First-principles data

Formula	System	Method	Wiberg bond index (WBI) for Bi–O(carboxyl)	Wiberg bond index between Bi and the ligand's alcohol OH	min. Bi–O(aqua) Wiberg bond order (WBO)	Maximum bismuth–water bond order (Wiberg)
aqueous [Bi(C₆H₆O₇)(H₂O)₅]⁺ ion	distorted dodecahedral, singlet, ligand bound by 1 alcohol OH and 2 carboxyl O, protonated at carboxyl O and coordinated alcohol O; ligand, in any protonation state: citrate	ωB97M-V/SMD//B3LYP-D4 with no outer waters	0.39	0.22	0.15	0.23